DFT results

bare TiN(100) slab, reaction Ru(cymene)(chd) → Ru(cymene)* + chd* (Ru(cymene)(chd) = (1,3-cyclohexadiene)(p-cymene)ruthenium) at a full inhibitor layer of acetylacetone (enol) (bound by Hacac → C5H7O2* + ½ H2; 3.4 per nm²), 1.78 nm² cell
functional: r²SCAN+rVV10
remark: not checked against measurements; a surface atom is drawn up, over an unknown barrier; from a constrained structure, not a true saddle; its electronic state is in doubt
activation barrier from the adsorbed state: 7.08 eV

β-Si3N4(0001) surface terminated with 6.0 Si-H and 6.0 NH groups per nm², reaction N-H* + RuCp2 → N-Ru(C5H5)* + CpH (RuCp2 = bis(cyclopentadienyl)ruthenium), 1.50 nm² cell
functional: rev-vdW-DF2//r²SCAN+rVV10
remark: r2SCAN+rVV10 missed its lab check on barriers
activation barrier from the adsorbed state: 2.99 eV
apparent barrier (transition state vs. separated reactants): 2.44 eV

0.25 ML O(hcp)/Ru(0001) in the (2×2) phase, reaction HfCp(NMe2)3 → Hf(NMe2)3* + C5H5* (HfCp(NMe2)3 = (cyclopentadienyl)tris(dimethylamido)hafnium), 1.01 nm² cell
functional: r²SCAN+rVV10
remark: this method missed its lab check on barriers; crowded by its periodic images; from a constrained structure, not a true saddle; the adsorbed molecule has a nearly broken bond
activation barrier from the adsorbed state: 0.80 eV

Si(100)-(2×1) with one Si–NH2 and one Si–H per dimer and all Si–NH2 sites along the same edge of the row, reaction [C4H9S]* + Ru(EtCp)2 → EtCp* + [C4H9S]Ru(EtCp) (Ru(EtCp)2 = bis(ethylcyclopentadienyl)ruthenium) at a full inhibitor layer of butanethiol (bound by BuSH + NH2* → C4H9S* + NH3; 3.4 per nm²), less one molecule per cell,, 1.18 nm² cell
functional: optB88-vdW//r²SCAN+rVV10
remark: not checked against measurements; a higher saddle may lie on the way; crowded by its periodic images; from a constrained structure, not a true saddle
activation barrier from the adsorbed state: 3.76 eV

clean W(110), reaction C11H26NSi* + H2O → C11H27NOSi + H* at a full inhibitor layer of (dimethylamino)dimethyl(octyl)silane (bound by SiMe2(nOct)(NMe2) → SiC11H26N* + CH3*; 1.3 per nm²), 1.48 nm² cell
functional: r²SCAN+rVV10
remark: this method missed its lab check on layers' densities and losses; crowded by its periodic images; the adsorbed and transition states count from slightly different forms of the surface; the reference surface relaxed to a lower form
activation barrier from the adsorbed state: 1.37 eV

amorphous SiO2 with a surface F density of 4.1 nm⁻², reaction MoOCl4 → MoOCl3* + Cl*, 1.45 nm² cell
functional: rev-vdW-DF2//r²SCAN+rVV10
remark: r2SCAN+rVV10 missed its lab check on barriers; one patch of a glass that a learned potential made; the slab has a lower form
activation barrier from the adsorbed state: 2.65 eV
apparent barrier (transition state vs. separated reactants): 2.10 eV

bare Cu(111), reaction Cu(dmap)2 → Cu(dmap)* + dmap* (Cu(dmap)2 = bis(1-dimethylamino-2-propoxo)copper), 1.48 nm² cell
functional: r²SCAN+rVV10
remark: this method missed its lab check on barriers; a higher saddle may lie on the way; a lower, reacted state exists
activation barrier from the adsorbed state: 0.47 eV

clean, unfunctionalized surface of amorphous Al2O3, reaction Ru(dmbd)(CO)3 → RuC9H10O3* (in which its C bonds to the surface's O; Ru(dmbd)(CO)3 = tricarbonyl(2,3-dimethylbutadiene)ruthenium), 1.11 nm² cell
functional: HSE06-D3(BJ)//r²SCAN+rVV10
remark: r2SCAN+rVV10 missed its lab check on barriers; one patch of a glass that a learned potential made
activation barrier from the adsorbed state: 0.37 eV
apparent barrier (transition state vs. separated reactants): -0.88 eV

θ-TaN(0001) surface with NH at full coverage in place of the next N layer, reaction N-H* + Hf(NMe2)4 → N-Hf(NMe2)3* + HNMe2 (Hf(NMe2)4 = tetrakis(dimethylamido)hafnium), 0.89 nm² cell
functional: rev-vdW-DF2//r²SCAN+rVV10
remark: r2SCAN+rVV10 missed its lab check on barriers; a structure isn't fully relaxed; crowded by its periodic images; its electronic state is in doubt
activation barrier from the adsorbed state: 0.96 eV

amine-functionalized monoclinic HfO2(001) bearing 3.8 bridging NH2 and 3.8 bridging OH groups per square nanometer, reaction O-H* + SiMe3(NMe2) → O-SiMe3* + HNMe2 (SiMe3(NMe2) = (dimethylamino)trimethylsilane), 1.06 nm² cell
functional: ωB97M-V//r²SCAN+rVV10
remark: r2SCAN+rVV10 missed its lab check on barriers; an approximate top, which may be no true saddle; the slab has a lower form
activation barrier from the adsorbed state: 1.88 eV
apparent barrier (transition state vs. separated reactants): 1.11 eV

4H-SiC(0001) surface with one OH group bonded to each topmost Si, reaction Mo(PhEt)2 → Mo(PhEt)* + PhEt (Mo(PhEt)2 = bis(ethylbenzene)molybdenum), 0.98 nm² cell
functional: HSE06-D3(BJ)//r²SCAN+rVV10
remark: r2SCAN+rVV10 missed its lab check on barriers; a lower path may exist; an electron probably moves on adsorption; crowded by its periodic images; on the hexagonally stacked one of this polytype's two terraces; the path was followed in a higher electronic state; the saddle covers only part of the step; the saddle may be that of another motion
activation barrier from the adsorbed state: 2.32 eV

a-WO3 surface (4.1 OH nm⁻²) representing the native oxide of tungsten, reaction C6H11O* + H* → C6H12O at a full inhibitor layer of 3-hexyne (bound by hexyne + H* → C6H11*; 2.7 per nm²), 1.46 nm² cell
functional: HSE06-D3(BJ)//r²SCAN+rVV10
remark: r2SCAN+rVV10 missed its lab check on layers' densities and losses; one patch of a glass that a learned potential made
activation energy (E_act): 1.94 eV
ΔE_rxn (adsorbed products): 0.50 eV
energy of reaction to the separated products: 1.71 eV
energy required to desorb the gaseous product: 1.22 eV